First-principles data

| formula | symmetry | case | theory | remark | result |
|---|---|---|---|---|---|
| Ca6 Co1 N5 | P6₃/mcm, hexagonal | at 300 K | r2SCAN | - | phonon frequency below which 50% of the heat is carried for a grain size of 100 nm 98 cm⁻¹; phonon frequency below which 90% of the heat is carried for a grain size of 100 nm 226 cm⁻¹ |
| Ca4 S5 Sn1 | I4/mmm, tetragonal | - | r2SCAN | - | average high-frequency dielectric constant ε∞ 8.47 |
| LiZnPS4 | I-4 | at 600 K | r2SCAN | - | median phonon MFP for thermal transport 26 nm; median heat-carrier speed 2.5 km s⁻¹; median τ of heat-carrying phonons 8.8 ps |
| B1 Ba1 Cu1 La1 O5 | P4bm, tetragonal | - | r²SCAN and HSE06 | - | wavenumber of the highest-lying longitudinal polar phonon 1323 cm⁻¹ |
| Ir2 Mg1 Ti1 | Fm-3m, cubic | - | r2SCAN | - | root-mean-square displacement of Mg along one axis at 0 K 0.047 Å; root-mean-square displacement of Ti along one axis at 0 K 0.038 Å; root-mean-square displacement of Ir along one axis at 0 K 0.027 Å |
| MoO₃ (molybdic oxide) | P4/nmm, tetragonal | - | r2SCAN | - | closest Mo–O contact distance 1.70 Å |
| Bi1 Mn1 O5 V1 | P-1, triclinic | at 600 K | r²SCAN+U | - | third-order force as a percentage of the second-order force for classical thermal displacements 22; 4ph percentage of the scattering rate of heat-carrying modes 14; percentage contribution of tunneling to thermal conductivity 26 |
| ZrCl₄ (zirconium(IV) chloride) | P2/c, monoclinic | - | r²SCAN+rVV10 and r²SCAN | - | phonon frequency ω of the mode with the highest Raman intensity 405 cm⁻¹; area % of the strongest Raman peak 25; scattering efficiency per unit path length and solid angle of the strongest Raman peak 280 ×10⁻⁹ per cm per sr; summed Raman efficiency ΣS_i (all peaks) 1100 ×10⁻⁹ per cm per sr; average high-frequency dielectric constant ε∞ 3.27 |
| CdAlSbTe | R3m | - | r²SCAN+rVV10 and r²SCAN | - | wavenumber of the most intense infrared band 305 cm⁻¹; band strength A of the most intense IR absorption 373 km/mol; total IR intensity 790 km/mol; wavenumber of the highest-lying longitudinal polar phonon 321 cm⁻¹ |
| Ag1 B1 O4 Zn2 | I-42m, tetragonal | at 300 K | r2SCAN | - | lattice thermal conductivity along the a axis within a single 100 nm grain 4.9 W/m-K; single-grain lattice thermal conductivity κl (b axis, 100 nm grain) 4.9 W/m-K; c-axis lattice thermal conductivity of a single 100 nm grain 3.3 W/m-K |
| Co8 Mn3 Si5 | Pm-3m, cubic | - | r2SCAN | - | centroid of the Mn-projected phonon DOS 257 cm⁻¹; centroid of the Co-projected phonon DOS 234 cm⁻¹; centroid of the Si-projected phonon DOS 317 cm⁻¹ |
| Cd3 Se4 Te1 Zn2 | Imm2, orthorhombic | - | r²SCAN+rVV10 and r²SCAN | - | wavenumber of the most intense infrared band 177 cm⁻¹; band strength A of the most intense IR absorption 309 km/mol; total IR intensity 1632 km/mol; wavenumber of the highest-lying longitudinal polar phonon 230 cm⁻¹ |
| Ga3 O14 Sb1 Si2 Sr3 | P321, trigonal | - | r2SCAN | - | thermal pressure slope ∂Pth/∂T along a at 300 K 1.9 MPa/K; ∂Pb/∂T at constant strain at 300 K 1.9 MPa/K; temperature derivative of thermal pressure in the c direction at 300 K 2.3 MPa/K |
| ZnSe (zinc(II) selenide) | R3m, rhombohedral | - | r2SCAN | signs depend on the cell's orientation | electrooptic constant r33 -2.73 pm/V; electrooptic constant r13 1.27 pm/V; electrooptic constant r51 1.23 pm/V; electrooptic constant r22 -0.40 pm/V |
| Cu1 Mg1 Te3 Y1 | P2₁/m, monoclinic | - | HSE06+SOC | - | Seebeck coefficient α at 600 K without doping -17 uV/K; Seebeck coefficient α at 900 K without doping -34 uV/K |
| BiSiSe3 | R-3 | at 600 K | r²SCAN+rVV10 | - | phonon frequency below which 50% of the heat is carried for a grain size of 100 nm 30 cm⁻¹; phonon frequency below which 90% of the heat is carried for a grain size of 100 nm 77 cm⁻¹ |